Compound & Symmetry & Method & Remark & Magnetization M [Bohr magnetons per atom] & expt. \\
\hline
Ca3AlAs3 & Pnma & r2SCAN & - & 0.00 & - \\
Fe2O3 & No. 12 & PBE+U & - & 0.00 & Fe2O3 (maghemite (γ)): saturation moment per atom 0.476 μB (0 K) \\
SrEu2Cl6 & No. 189 & r2SCAN & - & 1.56 & - \\
La3Ni2B14 & No. 139 & r2SCAN & - & 0.00 & - \\
ZrTiCu2 & No. 225 & r2SCAN & - & 0.46 & - \\
Lu2Pt6B & Fm-3m & r2SCAN & - & 0.00 & - \\
NaAlTe2 & P3121 & HSEsol & - & 0.00 & - \\
Ni6U2O11 & No. 123 & r²SCAN+U & - & 0.00 & - \\
PbSbO2I & No. 107 & r²SCAN+rVV10 & - & 0.00 & - \\
BaSi5PN9 & No. 1 & r2SCAN & - & 0.00 & - \\
Lu2O2(CN2) & No. 164 & r2SCAN & - & 0.00 & - \\
CsLi2W3O9 & No. 191 & r2SCAN & the magnetic order is undecided & 0.00 & - \\
BaTm2O4 & No. 227 & r²SCAN+rVV10 & 4f moments left out & 0.00 & - \\
Mg2MnCu3 & No. 166 & r2SCAN & - & 0.00 & - \\
Cu4TiS4 & No. 8 & PBE & - & 0.00 & - \\
PtTeCl & No. 14 & r²SCAN+rVV10 & - & 0.00 & - \\